Cu₂CaGe(101̄0) (space group P6₃/mmc), 3.6 Å film by PET-MAD-S 1.6 (machine-learned potential) → E_surf 1.33 J m-2
D022 MoNi3 (space group I4/mmm), (100) surface, 3.5 Å film by MACE-MPA-0 (machine-learned potential) → E_surf 2.36 J m-2
FeB2 (space group P63/mmc), (10-10) surface, 4.8 Å film by PBEsol+SOC → E_surf 2.70 J m-2
ZnMg₅O₆(110) (space group P4̄m2), 7.9 Å film by HSEsol (remark: doubtful: it includes the strain energy of another functional's geometry) → E_surf 1.07 J m-2
PbSr₄Se₅(100) (space group I4/m), 19.6 Å film by GGA-PBEsol → E_surf 0.49 J m-2
ordered CsCl₀.₇₅Br₀.₂₅(100) (space group I4/mmm), 7.0 Å film by MACE-MPA-0 (machine-learned potential) → E_surf 0.12 J m-2
WTaSi(010) (space group Ima2), 9.0 Å film by r²SCAN → E_surf 3.21 J m-2
half-Heusler NiScSb(110) (space group F4̄3m), 8.5 Å film by r²SCAN → E_surf 1.51 J m-2
Zn₃CdMgTe₅(112̄0) (space group R3m), 8.8 Å film by GGA-PBEsol → E_surf 0.29 J m-2
TiZr₂HfN₄(112̄0) (space group P6̄m2), 6.2 Å film by r2SCAN+SOC (remark: doubtful: it includes the strain energy of another functional's geometry) → E_surf 2.48 J m-2
YbPtSb (space group F-43m), (110) surface, 11.5 Å film by HISS (remark: doubtful: it includes the strain energy of another functional's geometry) → E_surf 0.74 J m-2
MnKTe₂(100) (space group I4̄m2), 6.4 Å film by HSE (remark: doubtful: it includes the strain energy of another functional's geometry) → E_surf 0.40 J m-2